According to r2SCAN+rVV10, the (11-20) surface of MgLa2MnO6 (R-3, #148) (5.5 Å thin film) has a net magnetic moment μ of 0.30 Bohr magnetons per atom.
According to MS-PBEl, Cu4CdSn3Bi4 (P-43m, #215) has an atomic volume of 23.6 Å³/atom.